Calculated properties

CsRbAg2Te2 (No. 164) by MS-PBEl => CBM effective mass 0.08 m₀